Within HSE06, a H_i center in pyrochlore scandium disilicate is found to have a transition level (+/-) above E_v of 3.96 eV and a transition level (+/-) below E_c of 1.72 eV. Within r2SCAN with HSE06 band edges, a V_Zr center in orthorhombic NaO4RhZr in #74 is found to have a triple acceptor level (2-/3-) above E_v of 1.94 eV, a triple acceptor level (2-/3-) below E_c of 1.14 eV, a transition level (3-/4-) above E_v of 2.15 eV and a transition level (3-/4-) below E_c of 0.93 eV. La on Hg's site in HgCd2Se2S in Cmc21 was studied in r2SCAN+rVV10 with HSE06 band edges, where its donor level (+/0) above E_v equals 1.19 eV and its donor level (+/0) below E_c equals 0.01 eV. Within r2SCAN with HSE06 band edges, a C_N center in triclinic CrN3Sr2 in #2 (site 2i at 0.31 0.92 0.49) is found to have a donor level (+/0) above E_v of 0.47 eV, a donor level (+/0) below E_c of 1.48 eV, an acceptor level (0/-) above E_v of 1.34 eV and an acceptor level (0/-) below E_c of 0.61 eV. Within r2SCAN with HSE06 band edges, Ba vacancy in Ba2Hf3O8 in C2/m is found to have a transition level (4+/3+) above E_v of 0.22 eV, a transition level (4+/3+) below E_c of 5.48 eV, a double acceptor level (-/2-) above E_v of 1.55 eV and a double acceptor level (-/2-) below E_c of 4.15 eV. The V_Mg-Na_Mg complex in cubic magnesium oxide in #225 was studied in r2SCAN, where its donor level (+/0) above E_v equals -0.08 eV, its acceptor level (0/-) above E_v equals 0.22 eV, its double acceptor level (-/2-) above E_v equals 0.70 eV and its triple acceptor level (2-/3-) above E_v equals 1.24 eV. Within DD-RSH-CAM, a V_O center in orthorhombic BeO3Zn2 in #44 (site 2b at 0 0.5 0.3) (remark: further charges may be stable) is found to have a double donor level (2+/+) above E_v of 3.28 eV, a double donor level (2+/+) below E_c of 1.88 eV, a donor level (+/0) above E_v of 3.47 eV and a donor level (+/0) below E_c of 1.69 eV. Within r2SCAN with HSE06 band edges, an O_i center in triclinic Bi4O11Ta2 in #2 (remark: further charges may be stable) is found to have a transition level (2+/-) above E_v of 0.93 eV, a transition level (2+/-) below E_c of 3.13 eV, a double acceptor level (-/2-) above E_v of 1.09 eV and a double acceptor level (-/2-) below E_c of 2.97 eV.